Computed values

an MFM capacitor at V = 0 (film: Pca21 HfO₂ (001), both electrodes: W (110)) (8 cation planes thick, bcc W strained to fit the film, abrupt single-domain model, polarization counted from cubic fluorite, with 1 O removed for each outermost cation at its top interface, polarized toward the top interface, at the interface that the polarization points toward) was studied in r²SCAN+rVV10 (remark: not checked against measurements; the film reconstructed here), where its areal density of contacts from the film's Hf to the electrode's W equals 31.8 per nm², its shortest length of contacts from the film's Hf to the electrode's W equals 2.67 Å and its mean length of contacts from the film's Hf to the electrode's W equals 3.18 Å.